{"formula": "(331)-oriented intermetallic Ir2FeGa surface", "sg": "Fm-3m, No. 225", "xc": "r2SCAN", "surface energy γ [J m-2]": 2.1}